DFT results

When aqueous Ga-N scission with HCl as the etching species (Ga(OH)2(H2O)-NHGa(OH)2(H2O) cluster for GaN) (3 further explicit waters, etchant at 1 mol/L, its parts already together, a path on which the metal first binds the new group) is calculated with ωB97M-V/SMD//B3LYP-D4 (remark: this method missed its lab check; includes the metal's uptake of water; the metal may hold too few waters; forms with a further bridge, which can be much lower, were left out), the electronic energy of the reactant complex relative to the separated reactants is -105.3 kJ/mol.
When an O atom (bonded to 1 In and 2 Zn; to 1 In and 3 Zn without the defect; 2.69 Å from the defect) at an O vacancy holding one H (charge +1; as H on metal; the missing O was bonded to 2 In and 1 Ga; nearest metals Ga at 1.8 Å, In at 2.5 Å, In at 2.5 Å, Zn at 3.2 Å and In at 3.6 Å) in a-InGaZnO (In:Ga:Zn = 5:1:6) is calculated with HSE06 on r²SCAN geometries (remark: such values missed their lab check; a learned potential made the glass), the quadrupole coupling C_Q of ¹⁷O is 4.76 MHz.
When the Zr_Al-H_i complex in 2H-AlN (charge +1, spin 1/2, about Cs symmetry, nucleus: Al with 4 N at 1.88 to 1.90 Å, 3.63 Å from the atom with the most spin) is calculated with DD-PBE0 on HSE06 geometries (remark: this charge is never the stable one), the net spin on the atom (in its Voronoi cell) is 0.004 electrons.
When vacancy-assisted diffusion of substitutional S on O sites in wurtzite BeO (path: the lowest for long-range travel within one plane, charge +2) is calculated with HSE06 (remark: not checked against measurements), the migration barrier is 2.56 eV.
We ran optB86b-vdW on r²SCAN geometries on Os migration by the vacancy mechanism in Ti2AlN [P63/mmc] (on Al's site, paired with a vacancy of Al) (remark: the same calculation in r2SCAN missed its lab check; diffusion in real samples may be far faster) and found that its activation energy of diffusion with equilibrium vacancies (against bulk Al) is 4.06 eV.
We ran HSE06 on Cd on Ga's site next to Fe on Ga's site in wurtzite GaN [P63mc] (charge 0, spin 2, about C1 symmetry, nucleus: Ga with 4 N at 1.93 to 1.97 Å, 3.19 Å from the atom with the most spin) and found that its quadrupole coupling eQVzz/h of ⁶⁹Ga is 10.7 MHz, its field-gradient asymmetry η is 0.21, its net spin on the atom (in its Voronoi cell) is 0.011 electrons, its net s spin on the atom (in its PAW sphere) is 0.003 electrons, its net p spin on the atom (in its PAW sphere) is 0.007 electrons and its net d spin on the atom (in its PAW sphere) is 0.002 electrons.
We ran rev-vdW-DF2 on the band of the symmetric C-H stretch of CH3 bonded to Al (one mode per cell) at the reacting site after the step AlMe2(OiPr) → AlMe(OiPr)* + Me* on bare Mo(110) (1.1 nm² cell) (remark: such values missed their lab check in r2SCAN+rVV10; the product may have lower forms) and found that its harmonic wavenumber is 2920 cm-1.
We ran r²SCAN+rVV10 with HSE06 band edges on Ba on Ge's site in Ge4SeS3 [P-1] (an ordered alloy, on the 2i site with 3 S neighbours at a mean 2.44 Å, with the pure elements as reservoirs) (remark: not checked against measurements) and found that its formation energy with Fermi level in mid gap is -3.97 eV and its most stable charge with Fermi level in mid gap is 0.00 e.
We ran r²SCAN on HSE06 geometries on the Mg_B-H_i complex in hexagonal BN (at the measured lattice, charge -1, spin 1/2, about Cs symmetry, nucleus: N with 2 B at 1.39 to 1.40 Å and 1 Mg at 1.95 Å, 3.97 Å from the atom with the most spin, mean of 2 alike) (remark: this charge is never the stable one; in a test radical the isotropic part was over 25% off the all-electron value) and found that its isotropic ¹⁴N hyperfine coupling a is 0.83 MHz and its axial ¹⁴N hyperfine coupling b (A∥ = a + 2b) is 0.19 MHz.
When octafluorocyclobutane adsorbed on aminated monoclinic HfO2(001), with 3.8 bridging NH2 and 3.8 bridging OH per nm² (coverage 0.95 per nm², intact) is calculated with rev-vdW-DF2//r²SCAN+rVV10 (remark: not checked against measurements; the surface is metastable, as it has a lower form), the adsorption energy (negative if bound) is -0.31 eV.
When an ordered monolayer of C6H6O (R-OH → RO* + ½ H2, R = phenyl) on bare Cu(100) (4.51 molecules per nm², 2 per cell) is calculated with BEEF-vdW on rev-vdW-DF2 geometries (remark: not checked against measurements), the reaction energy per molecule (from the uncoated surface and the gas, negative if favourable) is -0.37 eV and the work function of the uncoated surface is 4.73 eV.
When cleavage on the (100) plane of Pb [Fm-3m] (cut between atomic planes 2.50 Å apart) is calculated with r2SCAN, the rigid separation energy (at a rigid opening of 1.05 Å) is 0.367 J/m², the rigid separation energy (at a rigid opening of 1.4 Å) is 0.495 J/m², the rigid separation energy (at a rigid opening of 1.9 Å) is 0.624 J/m², the rigid separation energy (at a rigid opening of 2.6 Å) is 0.726 J/m², the rigid separation energy (at a rigid opening of 3.6 Å) is 0.784 J/m² and the rigid separation energy (rigidly separated, far apart) is 0.807 J/m².
We ran PBEsol on Bi_5 on hydroxylated α-Al2O3(0001) (15.3 bridging OH nm⁻²) (lowest form found, unreacted with the surface) (remark: the same calculation in r2SCAN+rVV10 missed its lab check; a cluster changed between flat and heaped in this method; the flat form isn't level) and found that its binding energy per atom against isolated adatoms (positive if bound) is 1.89 eV, its energy to detach one atom as an isolated adatom is 1.28 eV, its binding energy per atom against free atoms (positive if bound) is 2.34 eV and its energy to split into adsorbed clusters of 3 and 2 atoms is 1.97 eV.
We ran HSE06 on a regular O atom (as a self-trapping site) near the interface of amorphous Al2O3 on amorphous InGaZn4O7 (1.8 Å into the amorphous Al2O3 from interface 1, at a site bonded to 2 Al) (remark: one site in one model; shallow levels aren't counted) and found that its stable charge across the gap of amorphous InGaZn4O7 is 0.00 e.
We ran PBEsol on HSE06 geometries on an N vacancy (charge +1; 4.1 Å into the Al0.25Ga0.75N from the interface at the N face (000-1) of GaN; nearest its centre are Ga at 2.0 Å, Ga at 2.0 Å and Ga at 2.0 Å) in a stack of fully strained Al0.25Ga0.75N on (0001) GaN (remark: atoms' shifts narrowly missed their lab check; one small model of the interface; the alloy is an ordered stand-in) and found that its initial-state N 1s binding-energy shift caused by the defect (mean over 2 atoms 3.3 Å from the defect's centre) is 0.45 eV.
When the reaction Si-O + CH3OH → Si-OCH3 + H-O of one molecule with one Si-O bond in H-containing amorphous SiOCN (11 at.% H, simulated as Si40O40N18C10H14) (at one 1.63 Å bond picked for a low transition state, with the attacked Si bonded to 4 O, and the leaving O to 2 Si at an angle of 144° to the bond) is calculated with rev-vdW-DF2 on r²SCAN+rVV10 geometries (remark: not checked against measurements; the glass is a bond-switching model), the energy of the molecule beside the bond before it reacts (relative to the free gas and the empty glass) is -0.80 eV.
When rutile GeO2 (P42/mnm) doped with F on 3.12% of the O sites (2.2×10²¹ cm⁻³) (periodic array of neutral dopants, at the undoped r2SCAN lattice, no spin-orbit coupling) is calculated with r2SCAN (remark: the same calculation in HSE06 missed its lab check), the rise of the absorption edge (undoped host with as many electrons in rigid bands) is 1.869 eV, the optical effective mass (undoped host with as many electrons in rigid bands) is 0.557 m_e and the unscreened plasma energy (undoped host with as many electrons in rigid bands) is 2.35 eV.
When the reaction Ru(dmpd)2* → Ru(CH3C(CH)CHC(CH2)CH3)(dmpd)* + H* on Ru(0001) precovered with 10.1 H per nm² (1.59 nm² cell, dmpd: 2,4-dimethylpentadienyl) is calculated with optB88-vdW//rev-vdW-DF2 (remark: the same calculation in rev-vdW-DF2 missed its lab check on clean surfaces' barriers; the search may have missed a lower arrangement of the layer), the activation barrier from the adsorbed reactant is 0.37 eV and the energy of the transition state less that on the clean surface, both relative to the gas is 0.33 eV.
We ran r2SCAN on the Ag_Cd-V_Te complex in zinc blende CdTe [F-43m] (charge +1, atom: Te with 1 Ag at 2.71 Å and 3 Cd at 2.80 to 2.82 Å, 2.7 Å from the defect) and found that its Bader charge of Te (ground state) is -0.53 e and its change in the Bader charge of Te (from the perfect crystal) is 0.07 e.
We ran harmonic transition-state theory on rev-vdW-DF2 on the cleavage of one H atom from adsorbed CH3C(O)CHC(CH2)O to form CH2C(O)CHC(CH2)O* and H* on the Sc/Si termination of ScSi(010) (axes chosen so that c < a < b) (remark: this method missed its lab check on barriers) and found that its log10 of the forward rate constant in s⁻¹ (200 °C) is 5.9, its log10 of the forward rate constant in s⁻¹ (300 °C) is 7.0, its log10 of the forward rate constant in s⁻¹ (400 °C) is 7.8 and its log10 of the backward rate constant in s⁻¹ (300 °C, per site at unit coverages) is 5.6.
When interstitial H in amorphous In-Ga-Sn-O with an In:Ga:Sn atomic ratio of 4:1:1 (mean over sites) is calculated with HISS (remark: a learned potential made the glass; not checked against measurements), the transition level below conduction band (+1/-1, counting only the hydride at -1) is -1.01 eV.
When F on O's site in amorphous In-Ga-Zn oxide (In:Ga:Zn = 1:3:2) (mean over sites) is calculated with HSE06 (remark: a learned potential made the glass; not checked against measurements; a lower hop is often missed; one hop doesn't show how mobile it is; the sites that gave a value needn't be typical), the lowest single-hop barrier (charge +1, F moves to another place) is 1.63 eV.
We ran PBEsol on r²SCAN+rVV10 geometries on a shorted capacitor of polar (Pca21) Hf0.5Zr0.5O2 (001) on Ti-ended TiN(111) and under Pd(111) (8 cation planes thick, ordered alloy, rock-salt TiN and fcc Pd strained to fit the film, abrupt single-domain model, polarization counted from cubic fluorite) (remark: not checked against measurements; the top electrode is strained by up to 5.4%; such voltages were far off in lab checks, mostly with the wrong sign) and found that its built-in voltage (top electron barrier minus bottom, at zero displacement field) is 1.69 V.
We ran PW6B95-D3(BJ)//ωB97X-D3(BJ) on the gas-phase abstraction Ru(MeCp)2 + CH3 → Ru(cyclo[C(CH2)CHCHCHCH])(MeCp) + CH4 (remark: the same calculation in ωB97M-V missed its lab check on transition metals' reaction enthalpies) and found that its reaction enthalpy at 298 K is -57.4 kJ/mol.
When a Zn atom (bonded to 4 O; 3.90 Å from the defect) at an O vacancy (charge +2; the missing O was bonded to 1 Ga and 2 Zn; nearest metals Zn at 1.8 Å, Ga at 2.4 Å, Zn at 2.5 Å, Zn at 2.7 Å and Ga at 2.8 Å) in a-InGaZnO (In:Ga:Zn = 1:3:6) is calculated with HSE06 on r²SCAN geometries (remark: such values missed their lab check; a learned potential made the glass; includes a lasting rearrangement of the glass; the sign means little, as η is near 1), the quadrupole coupling C_Q of ⁶⁷Zn is -18.9 MHz.
When a C atom (bonded to 3 H and N; one of 4 alike) of intact adsorbed SiMe2(NMe2)2 on bare Pd(111) (coverage 0.95 per nm²) is calculated with r²SCAN ΔSCF on r²SCAN+rVV10 geometries (remark: its lab check passed, but had no case like this), the core-level C 1s binding energy (from the Fermi level, calibrated to one measured line) is 285.47 eV.
We ran r2SCAN on a Zn atom (bonded to 4 O; 3.15 Å from the defect) at an O vacancy (charge +2; the missing O was bonded to 2 Ga and 1 Zn; nearest metals Zn at 1.6 Å, Ga at 2.2 Å, Ga at 2.6 Å, Zn at 3.2 Å and Ga at 3.3 Å) in amorphous gallium zinc oxide with an atomic Ga:Zn ratio of 1:1 (remark: not checked against measurements; a learned potential made the glass; includes a lasting rearrangement of the glass; without the cell's charged background, about 0.2 eV higher per unit of positive charge; with the core hole its sign may differ) and found that its initial-state Zn 1s binding-energy shift (relative to its element's mean in the defect-free film) is -0.02 eV and its initial-state Zn 1s binding-energy shift (relative to the same atom without the defect) is -0.04 eV.
We ran r²SCAN+rVV10 on I-covered Rh(100) at a coverage of 3.5 I atoms/nm², starting from the clean surface (1.15 nm² cell) (remark: its electronic state is in doubt; r2SCAN+rVV10's magnetism here may be an artefact; this method missed its lab check on level shifts) and found that its work function is 4.28 eV and its change in work function from the unmodified surface is -0.92 eV.
We ran r2SCAN on Sc diffusion by exchange with a vacancy in Hf [P6_3/mmc] (on Hf's site, paired with a vacancy of Hf) and found that its magnetic moment of Sc (at the transition state) is 0.01 μB, its relaxation volume (at the transition state) is -7.1 Å³ and its shortest Sc-Hf distance (at the transition state) is 3.05 Å.
When B diffusion along the Σ13 (510)[001] symmetric tilt grain boundary in bcc W is calculated with r2SCAN (remark: this method missed its lab check), the segregation energy from its most stable site in bulk W (negative if bound) is -4.80 eV.
We ran r²SCAN+rVV10//rev-vdW-DF2 on Al(hfac)Cl adsorbed on Al/Cu-terminated η2-CuAl(001) (axes b < c < a) (hfac: hexafluoroacetylacetonate) (remark: the same calculation in rev-vdW-DF2 missed its lab check) and found that its formation energy (against Al(s), HCl(g), H2O(g), CH4(g), HF(g) and H2(g)) is 4.58 eV.
We ran PBEsol on HSE06 geometries on Rh on Zr's site in monoclinic ZrO2 [P21/c] (charge +2, spin 3/2, about C1 symmetry, nucleus: Zr with 7 O at 2.03 to 2.29 Å, 3.8 Å from the atom with the most spin) (remark: not checked against measurements; a lower, rearranged state exists) and found that its quadrupole coupling eQVzz/h of ⁹¹Zr is -43.6 MHz.